Formula  System  Functional  Remark  Result
one S atom on free-standing graphene with a divacancy  -  HSE06-D3(BJ) on r²SCAN+rVV10 geometries  barely checked against measurements  binding energy (at its deepest site, against the free atom, positive if bound) 6.33 eV
zinc-blende GeSi  B at the Ge position (BGe), ordered model, charge -1, no free-carrier scattering, 1e20 defects/cm³  PBEsol (partly with r²SCAN force constants) + T-matrix and Boltzmann transport  the same calculation in r2SCAN missed its lab check on dopants that give free carriers; the real, disordered material conducts heat much less well  mean phonon-defect scattering rate from the mass change alone (0.5 THz) 0.0085 ns⁻¹; mean phonon-defect scattering rate from the mass change alone (1 THz) 0.13 ns⁻¹; mean phonon-defect scattering rate from the mass change alone (1.5 THz) 0.69 ns⁻¹; mean phonon-defect scattering rate from the mass change alone (2 THz) 2.6 ns⁻¹; mean phonon-defect scattering rate from the mass change alone (3 THz) 26 ns⁻¹; mean phonon-defect scattering rate from the mass change alone (4 THz) 61 ns⁻¹